Simulation summary

Within DFT (r2SCAN), the (1 1 0) surface plane of Ag<sub>2</sub>ScY<sub>3</sub> (P4/mmm) (7.5 Å slab) is found to have a work function of 3.13 eV.

Within AM05, the (1 1 0) surface plane of Al<sub>4</sub>CuCo<sub>3</sub> (P2/m) (11.5 Å slab) is found to have a work function of 4.37 eV.

The (11-20) surface plane of Mo<sub>4</sub>NbTa<sub>2</sub>Ti (R-3m) (11.3 Å slab) was studied in HSE12, where its work function equals 4.75 eV.

The (10-11) surface plane of GaZn<sub>8</sub>Ni<sub>6</sub> (R-3) (11.1 Å slab) was studied in DFT (PBEsol), where its work function equals 4.43 eV.

The (0 0 1) surface plane of WTiSi (Pnma) (8.0 Å slab) was studied in r²SCAN+SOC, where its work function equals 4.53 eV.

Within HSE12s, the (010) surface of Ca3Mg2In3 (Immm) (9.8 Å film) is found to have a work function of 3.21 eV.

Within DFT (r2SCAN), the (0 1 0) surface plane of Ga<sub>3</sub>Co<sub>4</sub>Hf<sub>2</sub> (C2/m) (4.3 Å slab) (remark: doubtful) is found to have a work function of 4.17 eV.

Within hybrid DFT (HSE06), the (110) surface of Y5CuIn4 (P4/mmm) (4.9 Å film) is found to have a work function of 3.19 eV.

Within DFT (r2SCAN), the (11-20) surface plane of Mo<sub>2</sub>CrCN<sub>2</sub> (P-6m2) (4.2 Å slab) is found to have a work function of 4.16 eV.

Within HSE03, the (0 0 1) surface plane of Al<sub>8</sub>Au (I4/mmm) (4.0 Å slab) is found to have a work function of 4.42 eV.

The (0 1 0) surface plane of NiHfP (Pnma) (5.5 Å slab) was studied in rev-vdW-DF2, where its work function equals 4.33 eV.

Within HLE17, the (001) surface of IrSiTe (P21/c) (5.8 Å film) (remark: doubtful) is found to have a work function of 5.70 eV.

The (1 0 0) surface plane of Sr<sub>4</sub>Sb<sub>2</sub>N (I4/mmm) (10.0 Å slab) was studied in hybrid DFT (HSE06), where its work function equals 3.81 eV.

Within hybrid DFT (HSE06), the (1 0 0) surface plane of SnLaMg<sub>2</sub>Ge (I4mm) (8.8 Å slab) is found to have a work function of 3.67 eV.

Within hybrid DFT (HSE06), a slab cut parallel to the (100) plane of TaGeSb (approximately 7 Å thick, indexed in the ordered unit cell, with Zr on the outermost Ta sites) is found to have a work function of 3.88 eV.

The (1 1 0) surface plane of AgW (Cmme) (10.3 Å slab) was studied in hybrid DFT (HSE06), where its work function equals 4.31 eV.

Within DFT (r2SCAN), the (1 1 0) surface plane of CuNi<sub>2</sub>Co (P4/mmm) (7.0 Å slab) is found to have a work function of 4.69 eV.

The (0 1 0) surface plane of ordered Zr<sub>0.4</sub>Ti<sub>0.6</sub>N (Immm) (6.6 Å slab) was studied in r²SCAN+SOC, where its work function equals 2.48 eV.

Within hybrid DFT (HSE06), the (1 0 0) surface plane of Cu<sub>2</sub>SrAs<sub>2</sub> (P4/nmm) (6.4 Å slab) is found to have a work function of 4.25 eV.

Within hybrid DFT (HSE06), the (1 0 0) surface plane of GaNiPdMn (I-4m2) (7.6 Å slab) is found to have a work function of 4.33 eV.

Within r²SCAN+rVV10, the (001) surface of TaNb2W8 (C2/m) (13.7 Å film) is found to have a work function of 3.97 eV.

Within DFT (PBEsol), the (1 0 1) surface plane of Ga<sub>3</sub>Ti<sub>5</sub> (I4/mcm) (8.9 Å slab) is found to have a work function of 3.98 eV.

Within DFT (r2SCAN), the (001) surface of FeCo3Ge (Cmcm) (7.9 Å film) is found to have a work function of 4.70 eV.

The (1 1 0) surface plane of Pd<sub>7</sub>Cr<sub>3</sub> (C2/m) (14.9 Å slab) was studied in r²SCAN+rVV10 (remark: not the ground state), where its work function equals 4.70 eV.